| Formula | Case | Theory | Remark | Initial-state Se 3d binding-energy shift from the perfect crystal (mean over 2 atoms 4.2 Å from the defect's centre) [eV] | Initial-state W 4f binding-energy shift from the perfect crystal (one atom 4.2 Å from the defect's centre) [eV] |
|---|---|---|---|---|---|
| 2H-tungsten diselenide | nearest-neighbor Re_W–N_Se pair, polytype 2H, measured unit-cell dimensions, charge q = 0 | DFT (r2SCAN) | such values missed their lab check, which had only other elements | -0.10 | 0.10 |